DFT results

[TM] SnPt2S2Se4 (P3m1), neutral sulfur antisite on the platinum site (S_Pt) (next to 6 Se), simulation box of 36 atoms: calculated HOMO-LUMO gap = 0.060 eV